Q: What does r²SCAN give for ordered CaTe$_{0.125}$S$_{0.875}$ in Fm-3m?
A: The strain at the best simple match to GaAs(001) that keeps its symmetry is 2.1 %.

Q: What does r²SCAN give for Fe11Co7Al2 in P4/mmm?
A: The strain at the best simple match to GaAs(001) that keeps its symmetry is 0.3 %.